compound & space group & system & functional & remark & result \\
\hline
amorphous In-Ga-Zn-O (In:Ga:Zn = 2:1:2) & - & Zn atom (neighbours O at 1.91, 1.94 and 2.04 Å; nearest metal Ga at 3.01 Å; 1.86 Å from the defect) at an O vacancy (charge +1; the missing O was bonded to 1 In, 1 Ga and 1 Zn; nearest metals Ga at 1.8 Å, Zn at 1.9 Å, In at 2.4 Å, Zn at 3.3 Å and Zn at 3.4 Å) & HSE06 on r2SCAN geometries & a learned potential made the glass; this form is never the stable one in HSE06 & spin-up minus spin-down s-electron count in the atomic PAW sphere 0.045 electrons; p component of the local spin magnetization in the PAW sphere 0.049 electrons; local d spin magnetization in the PAW sphere 0.007 electrons \\
decomposition of an adsorbed EtCp ligand to adsorbed cyclo[C(CHCH3)CHCHCHCH] and adsorbed H on Rh(111) & - & - & r2SCAN+rVV10//rev-vdW-DF2 & not checked against measurements; the slab's lower magnetic state isn't used & energy of reaction with all species adsorbed separately -0.56 eV \\
OH-covered a-InGaZnO4 with 6.9 OH nm⁻² & - & reaction O-H* + O-GaMe2* → (O)2GaMe* + CH4 (later ligand exchange; following O-H* + GaMe3 → O-GaMe2* + CH4; the grafted Ga is bonded to two O of the surface), 1.16 nm² surface cell & transition-state theory on RPBE//r2SCAN+rVV10 & r2SCAN+rVV10 missed its lab check on barriers; one patch of a glass that a learned potential made; other bonds change too & log₁₀ of the first-order rate constant for barrier crossing at 100 °C, in s⁻¹ -4.9; log₁₀ of the first-order rate constant for barrier crossing at 200 °C, in s⁻¹ -1.2; log₁₀ of the first-order rate constant for barrier crossing at 300 °C, in s⁻¹ 1.3; log₁₀ of the first-order rate constant for barrier crossing at 400 °C, in s⁻¹ 3.0 \\
single Co atom on freestanding pristine monolayer GaS & - & adsorption site, 64-atom periodic sheet & r2SCAN+rVV10 & - & E_HOMO vs. vacuum level on the side with the atom -5.31 eV; E_LUMO vs. vacuum level on the side with the atom -4.04 eV \\
CH3NH2 adsorbed on Si-terminated ZrSi2(021) (axes c < a < b) & - & - & optB88-vdW//rev-vdW-DF2 & the same calculation in rev-vdW-DF2 missed its lab check on binding energies & harmonic Gibbs free energy of adsorption at 10 Pa and 200 °C 0.18 eV; harmonic Gibbs free energy of adsorption at 10 Pa and 300 °C 0.42 eV; harmonic Gibbs free energy of adsorption at 10 Pa and 400 °C 0.67 eV \\
breaking of the Si-O bond in a cluster model of SiO2, Si(OH)3-OSiH3, by H3PO4 with H3O⁺ participation in the aqueous phase & - & 3 additional explicit water molecules, 1 M preassociated etchant, associative pathway & ωB97M-V/SMD//B3LYP-D4 & this method missed its lab check & Gibbs energy ΔG of the post-reactive complex relative to the reactants at infinite separation (25 °C) 30.8 kJ/mol \\
ZrO2:(Y,Ta) in the polar Pca2₁ phase, on 6.25% and 6.25% of cation sites respectively & - & (001) thin film, in-plane biaxial strain -2%, one Zr28Y2Ta2O64 quasirandom supercell, homogeneous ferroelectric switching along the Pbcm path in which O²⁻ penetrates the cation planes & r2SCAN+rVV10 & - & mean anion displacement relative to the cations 0.687 Å; mean effective charge of an anion over its switching displacement -1.96 e \\
antipolar o-ZrO2 (Pbca) & - & lattice-matched to the polar phase's (111) plane under +2% biaxial strain, in its own preferred orientation by energy & LDA & not checked against measurements & computed energy band gap 3.69 eV \\
wurtzite AlN co-doped with Ca (8.33% of cation sites) and Ti (8.33% of cation sites) & - & 0 GPa, one Al40Ca4Ti4N48 quasirandom supercell, lowest of the unconstrained ferroelectric switching paths found, 48 formula units & r2SCAN+rVV10 & - & transition-state volume per cation 22.47 Å3; axial ratio c/a of the saddle-point configuration 1.605; computed energy band gap (at the transition state) 2.13 eV \\
rock-salt MgO & - & beryllium incorporated on the magnesium sublattice (BeMg) & r2SCAN with HSE06 band edges + a polaron self-interaction correction & such peaks were too low in GaN & photoluminescence peak energy for radiative recombination of a conduction-band electron with the defect in charge state +1 4.44 eV \\
B-Ta2O5 & C2/c & potassium interstitial defect (K(i)) & HSE06 & a lower state may be missing; the carriers may be the host's own; a further charge may be stable; this method missed its lab check & highest stable defect charge state 1 e; lowest stable net charge 0.00 e \\
uncovered (110) face of molybdenum & - & surface Mo atom (bonded to H and 10 Mo; level with the adsorbate-free surface's top heavy atom; one of 2 alike) beside reacted SiH3(NiPr2) (split into C6H16NSi (on Mo) and H (on Mo)), 0.89 nm⁻² coverage & RPBE ΔSCF on r2SCAN+rVV10 geometries & its lab check passed, but had no case like this; other products may be lower & Mo 3d5/2 binding energy (referenced to the Fermi level, calibrated to one measured line) 227.70 eV; ΔBE(Mo 3d5/2) vs. the substrate peak -0.20 eV \\
monoclinic HfO2 & P21/c & Ni on Hf's site, in its lowest form at each charge & DD-r2SCAN & the spin is unsure; the supercell may bias an open shell's anisotropy; not checked against measurements & lowest principal value of the force dipole tensor at defect charge q = 0 (positive when it dilates the crystal) -10.5 eV; intermediate principal elastic dipole component, charge 0 (sign convention: positive = expansive) -1.9 eV; highest principal component of the elastic dipole tensor, P_max (charge state 0, positive for expansion of the host) 3.4 eV \\
clean (0001) facet of Co & - & tricarbonyl(trimethylenemethane)ruthenium adsorbed, 0.84 nm² supercell & rev-vdW-DF2//r2SCAN+rVV10 & this method missed its lab check on desorption; the adsorbed molecule has a nearly broken bond & molecular adsorption energy, E(surface + molecule) − E(surface) − E(molecule) -2.67 eV \\
fluorinated wurtzite ZnO(10-10), with 11.9 F per nm² & - & top Zn atom (originally bonded to 4 F and 1 O) carrying 1 Cl (the surface has 1 F fewer), 1.34 nm² cell & r2SCAN+rVV10 & the surface is metastable, as it has a lower form & atoms-in-molecules (AIM) Bader charge of Zn 1.37 e; distance the Zn atom is displaced outwards 0.04 Å; minimum bond length of the Zn atom to the surface 1.94 Å; remaining back-bond count of the Zn atom to the surface 4 \\
electron-induced ion-pair dissociation of gaseous MnI(CO)2 into CO⁺ and MnI(CO)⁻ & - & - & r2SCAN-D4//ωB97X-D3(BJ) & not checked against measurements & 0 K thermochemical limit for the reaction 13.12 eV \\
dissociation of adsorbed CH3C(CH2)(CH3)N into adsorbed CH3C(CH3)N and CH2 on the Si-terminated Mo3Si(110) surface & - & - & harmonic transition-state theory on rev-vdW-DF2 & this method missed its lab check on barriers & lg(k_fwd/s⁻¹) at 200 °C -0.7; lg(k_fwd/s⁻¹) at 300 °C 1.7; lg(k_fwd/s⁻¹) at 400 °C 3.4; log10 of the site-normalized backward rate constant in s⁻¹ at unit coverages, 300 °C 4.0 \\
one H atom on free-standing monolayer h-BN with a four-atom hole (one N and its three neighbours) whose 6 rim atoms are replaced by O & - & - & r2SCAN+rVV10 & r2SCAN+rVV10 missed the one such barrier measured & barrier to cross the sheet from the site where it first adsorbs 0.11 eV; saddle-point energy for passage through the sheet relative to the isolated atom 0.03 eV; energy relative to ½ H2 (at the transition state for passing through) 2.36 eV; energy relative to an adatom on the pristine sheet (at the transition state for passing through) 0.10 eV \\
Si3N4-covered GaN(1-100) & - & N atom (bonded to 1 H at 1.01 Å and 2 Si at 1.69 Å; 1.5 Å into the amorphous Si3N4 from the interface) in a stack & PBEsol ΔSCF on HSE06 geometries & atoms' shifts narrowly missed their lab check; one small model of the interface; includes this model's interface dipole & core-level shift (CLS) of N 1s from its mean binding energy at interior sites of the GaN -0.25 eV; initial-state N 1s CLS (vs. GaN interior average) -1.39 eV; final-state part of the N 1s CLS (vs. GaN interior mean) 1.14 eV \\
amorphous SiO2 film surface with an areal OH density of 4.1/nm² & - & reaction [C2H2N3]* + Ru(EtCp)2 → EtCp* + [C2H2N3]Ru(EtCp) (Ru(EtCp)2 = bis(ethylcyclopentadienyl)ruthenium) at a full inhibitor layer of 1,2,4-triazole (bound by triazole + OH* → C2H2N3* + H2O; 3.4 per nm²), 1.45 nm² supercell & optB88-vdW//r2SCAN+rVV10 & not checked against measurements; one patch of a glass that a learned potential made; the by-product is still bonded; the slab has a lower form & energy of the intermediate complex still containing the by-product with respect to the isolated reactants 0.78 eV \\
P42/nmc-phase HfO2 with 1.56% O-site vacancies left uncompensated & - & epitaxially constrained to the polar phase's 0% biaxially strained (111) plane, in its own most stable orientation, Hf32O63 cell & r2SCAN & the same calculation in r2SCAN+rVV10 missed its lab check & film energy relative to the polar orthorhombic phase (Pca2_1) film 79.4 meV per formula unit \\
heavily doped GaAs (F-43m) with 3.7% substitution of Ga by Mg ([Mg] = 8.1×10²⁰ cm⁻³) & - & neutral dopants in a periodic supercell, undoped r2SCAN lattice parameters, without SOC & LAK on r2SCAN geometries & not checked against measurements & rms hole–defect scattering matrix element of the dopant multiplied by supercell volume Ω, for q = 0.64 Å⁻¹ at 0.34 eV from the valence band maximum 28 eV Å³ \\
the reaction Ir(acac)3* → Ir(CH3C(O)CC(CH3)O)(acac)2* + H* on Ir(111) precovered with 3.7 NH per nm² & - & 1.61 nm² cell, acac: acetylacetonate & RPBE//rev-vdW-DF2 & the layer rearranges into a higher form than its reference, and a lower one may exist; the search may have missed a lower arrangement of the layer; it binds differently on the clean surface & ΔETS relative to the clean surface (gas-phase reference for both) 1.34 eV \\
OH-terminated 4H-SiC(0001) (one OH per surface Si atom) & - & reaction O-H* + RuO4 → O-RuO3(OH)*, 0.98 nm² supercell & optB88-vdW//r2SCAN+rVV10 & r2SCAN+rVV10 missed its lab check on barriers; a higher saddle may lie on the way; an electron probably moves on adsorption; on the hexagonally stacked one of this polytype's two terraces; the path was followed in a higher electronic state & reaction barrier from the adsorbed state 1.42 eV \\
hydrogenated amorphous SiCN with 21 atomic percent hydrogen (simulated as Si46N32C26H28) & - & reaction Si-N + H2O → Si-OH + H-N of one molecule with one Si-N bond, at one 1.81 Å bond picked as typical, with the attacked Si bonded to 3 N and 1 C, and the leaving N to 3 Si at angles of 113° and 121° to the bond, with the molecule beside it, before it reacts & r2SCAN+rVV10 & the glass is a bond-switching model; other bonds change too & net atomic charge on the attacked Si (Bader) 3.02 e; QTAIM charge of the leaving N atom -2.28 e; partial charge (Bader) on the molecule's O -1.29 e; AIM charge on the hydrogen atom being transferred 0.60 e \\
Si0.5Ge0.5(100), with OH on each dimer's Si and H on its Ge, on alternate sides of the row & - & band of the Ge-H stretch of GeH bonded to two Ge and Si (mixed with the Ge-H stretch of GeH bonded to Ge and two Si; one mode per cell), cell area 1.2 nm² & PBEsol & one random arrangement of the alloy & ω_harm 1993 cm-1 \\
SiCl3⁻ + SiH3O channel of dissociative attachment to SiCl3(OSiH3) in the gas phase & - & - & PBE0-D3(BJ)//ωB97X-D3(BJ) & not checked against measurements & 0 K thermochemical limit for the reaction 2.70 eV \\
Al3Sc & Pm-3m & unsupported (111) film with a thickness of 1.18 nm, made, thickness: 5 atomic layers, top-side adsorbate: ordered O at 3.5 atoms/nm², temperature: 300 K, transport direction: [10-1] & r2SCAN & not checked against measurements & ballistic conductance per width G/W at -0.2 eV relative to the Fermi level 5.85 G₀/nm; ballistic conductance per width G/W at -0.1 eV relative to the Fermi level 5.57 G₀/nm; ballistic conductance per width G/W at +0.1 eV relative to the Fermi level 5.24 G₀/nm; ballistic conductance per width G/W at +0.2 eV relative to the Fermi level 5.10 G₀/nm \\
stepped H-covered Si(001)-(2×1) with SB steps of the nonrebonded type & - & reaction SiH3(g) + H* → SiH4(g) (abstraction by a radical) at a surface Si atom at a step's edge, 4.73 nm² surface cell & r2SCAN+rVV10 & this method missed its lab check on barriers; a barrierless path may exist & ΔE‡ measured from the infinitely separated reactants -0.17 eV; reverse barrier from the adsorbed products 0.56 eV \\
an interstitial N2 molecule in amorphous In-Ga-Zn oxide (In:Ga:Zn = 4:2:3) & - & at a site beside a void where it rests at charge 0 as an N2 molecule, with N bonded to In at 2.48 Å, and N bonded to no metal, Fermi level at the conduction band minimum, against N2 gas & HSE06 (relaxed in HSE06) & a learned potential made the glass; not checked against measurements; without dispersion; one site in one model & defect formation energy, q = 0 1.34 eV \\
RuH(PF3)_ads → RuH_ads + PF3_ads step on the Ru/Si-terminated surface of CsCl-type RuSi(110) & - & - & harmonic transition-state theory on rev-vdW-DF2 & this method missed its lab check on barriers & lg(k_fwd/s⁻¹) at 200 °C 0.9; lg(k_fwd/s⁻¹) at 300 °C 2.9; lg(k_fwd/s⁻¹) at 400 °C 4.3; log10 of the site-normalized backward rate constant in s⁻¹ at unit coverages, 300 °C 5.9 \\
hexagonal La2O3 & P-3m1 & Mn on La's site, net spin 2 μB at charge +2 and 3 μB at charge +1 & DD-r2SCAN & one charge is never the lowest (negative U); from an extrapolated curve; such barriers missed their lab check, and real ones can be far lower & classical electron trapping barrier from configuration-coordinate potential energy curves, defect charge +2 before capture 1.24 eV \\